First-principles data

We ran PBEsol+SOC on an As atom occupying a Ge lattice site (6-fold site) in Cu₄U₃Ge₄ [C2/m, #12] (1 in 12) and found that its density of electronic states g(E) within roughly 0.4 eV on either side of the Fermi level is 1.489 states/eV per atom, its total magnetic moment per cell is 18.96 μB, its largest atomic spin magnetic moment is 1.908 μB and its maximum absolute local orbital moment is 2.348 μB.
We ran r2SCAN on RhIrLa₂Mg₄ [Amm2, #38] and found that its density of electronic states g(E) within roughly 0.2 eV on either side of the Fermi level is 0.655 states/eV per atom.
When neutral antisite Se on the Ge sublattice in SnGeS₂Se₂ [P3m1, #156] (24-atom cell) is calculated with HSE06+D3(BJ), the calculated largest spacing between adjacent energy levels near the Fermi level is 0.961 eV and the calculated gap between the highest occupied and lowest unoccupied levels is 0.961 eV.
We ran HSE06 on a neutral S vacancy defect (next to 1 Ga and 2 In) in GaInSTe [Pm, #6] (32-atom cell, from the pure elements) (remark: doubtful: it includes the strain energy of another functional's geometry) and found that its formation energy E_f is 2.40 eV.
When a Se atom occupying a Cu lattice site in copper molybdate-III [P1̄, #2] (1 in 4) is calculated with PBEsol (remark: not the ground state), the density of electronic states g(E) within roughly 0.4 eV on either side of the Fermi level is 0.260 states/eV per atom, the spin polarization near the Fermi level is -43.65 %, the total magnetic moment per cell is 1 μB and the largest atomic spin magnetic moment is 0.373 μB.
When neutral antisite Nb on the Mo sublattice in Mo₂NbSi₆ [C222, #21] (36-atom cell) is calculated with AM05, the density of electronic states g(E) within roughly 0.4 eV on either side of the Fermi level is 0.286 states/eV per atom.
When a sheet of Ta5S8 [C2/m] (2 layers) is calculated with rev-vdW-DF2, the work function Φ is 5.99 eV.
We ran vdW-DF-cx on neutral antisite In on the Sb sublattice (site 1 of 6) in Ga₄In₃AsSb₆ [Cm, #8] (42-atom cell) and found that its calculated gap between the highest occupied and lowest unoccupied levels is 0.000 eV.
We ran r2SCAN on the (10-10) surface of Zr3Pt2AuAl3 [P-62m] (11.8 Å film) and found that its surface energy per unit area is 2.08 J m-2.
When a Mn atom occupying an Ir lattice site (14-fold site) in Ir₄Zr₃ [R3̄, #148] (1 in 16) is calculated with OFR2 (remark: doubtful: it includes the strain energy of another functional's geometry), the substitution energy E_sub is 0.55 eV.
When a neutral vanadium vacancy defect (site 3 of 5) in IrMoV₁₄ [P4/mmm, #123] (32-atom cell, from the pure elements) is calculated with PBEsol, the formation energy E_f is 2.39 eV.
When a neutral In vacancy defect in ordered In₀.₂Al₀.₈P [I4̄m2, #119] (50-atom cell) is calculated with r2SCAN, the average outward breathing displacement of the defect's nearest neighbours is -0.270 Å and the maximum atomic displacement in the host lattice is 0.341 Å.
When HfZrTi2S4Se4 [C2/m] is calculated with HSE06+D3(BJ), the B0 is 47 GPa.
When an AuPtTi(100) slab [P4/nmm, #129] (10.1 Å film) is calculated with HSE06, the work function Φ is 4.23 eV.
We ran r2SCAN on a (110)-oriented surface of TaO (tantalum monoxide) [Pm3̄m, #221] (15.8 Å film) and found that its avg. NN distance rNN is 2.047 Å, its vertical distance between the film's topmost and bottommost nuclei is 14.50 Å and its closest atom–atom distance is 1.937 Å.
We ran PBEsol on Pd₁₂Mo [Im3̄, #204] and found that its density of electronic states g(E) within roughly 0.4 eV on either side of the Fermi level is 1.172 states/eV per atom.
When CdPb₃SSe₃ [Cm, #8] is calculated with PBEsol, the mean atomic volume is 26.1 Å³ per atom.
We ran vdW-DF3-opt2 on a Co₂La₂Ge₂N(010) slab [C2/m, #12] (9.8 Å film) and found that its work function Φ is 3.89 eV.
When a HgK₂Cl₄(010) slab [C2/m, #12] (6.2 Å film) is calculated with r2SCAN, the surface energy per unit area is 0.22 J m-2.
We ran PBEsol on La₆CN₂O₃ [C2/m, #12] and found that its density of electronic states g(E) within roughly 0.4 eV on either side of the Fermi level is 0.253 states/eV per atom, its Voigt–Reuss–Hill shear modulus is 65.87 GPa, its VRH Young's modulus is 168.9 GPa and its Hill-averaged Poisson ratio is 0.282.
We ran BEEF-vdW on a (100) slab of Al₈Cu (about 8 Å thick ({110} on the underlying cubic axes), with Ga for the outermost Al) and found that its calculated bandgap is 0.00 eV.
When a vanadium atom occupying an In lattice site in rock salt indium monoselenide (12.5% V) is calculated with r2SCAN (remark: doubtful), the density of electronic states g(E) within roughly 0.4 eV on either side of the Fermi level is 0.324 states/eV per atom and the total magnetic moment per cell is 2.403 μB.
When Al₂Ag₂PtRhTi₂ [P4̄m2, #115] is calculated with r2SCAN, the mean atomic volume is 15.4 Å³ per atom.
We ran HISS on PtLaGe₂ [Cmcm, #63] and found that its calculated bandgap is 0.00 eV.
We ran r2SCAN on a neutral Ge-on-Si antisite (next to 3 Ge and 1 Sn) in Si2GeSn [P1] (32-atom cell) and found that its average outward breathing displacement of the defect's nearest neighbours is 0.041 Å and its maximum atomic displacement in the host lattice is 0.052 Å.
When a 2D sheet of rhombohedral chromium(III) chloride (1 layer) is calculated with r2SCAN+rVV10, the avg. NN distance rNN is 2.345 Å, the thickness d from the bottommost to the topmost atom is 2.674 Å and the a is 5.955 Å.
We ran optB88-vdW on a Cd atom occupying a Mg lattice site in Pd₃La₂MgAs₄ [P4̄m2, #115] (1 in 4) and found that its density of electronic states g(E) within roughly 0.4 eV on either side of the Fermi level is 0.342 states/eV per atom.
When a neutral N vacancy defect (site 2 of 6) in Al₅ScN₆ [P3m1, #156] (48-atom cell, from the pure elements) is calculated with PET-OMat-S (machine-learned potential), the formation energy E_f is 3.52 eV.
We ran r2SCAN on W₃SiGe₅ [C2, #5] and found that its Voigt–Reuss–Hill shear modulus is 115.8 GPa, its VRH Young's modulus is 290.0 GPa, its enthalpy of mixing ΔH_mix from the P6222 end members WSi₂ and WGe₂ is 16.43 meV atom⁻¹, its Hill-averaged Poisson ratio is 0.252, its aggregate compressional wave velocity VP is 5.449 km s⁻¹ and its speed of sound (shear waves, polycrystal) is 3.137 km s⁻¹.
We ran r2SCAN on the (010) surface of Sn5HgSe6 [C2/m] (18.8 Å film) and found that its density of electronic states g(E) within roughly 0.2 eV on either side of the Fermi level is 0.193 states/eV per atom.
When a S atom occupying a N lattice site (next to 4 Sc) in ordered Sc₀.₅Al₀.₅N [R3m, #160] (1 in 16) is calculated with LDA (remark: doubtful: it includes the strain energy of another functional's geometry), the substitution energy E_sub is 2.36 eV.
We ran GW (G0W0 from HSE06) on HfK₂H₆ [P6̄2m, #189] and found that its calculated bandgap is 6.25 eV.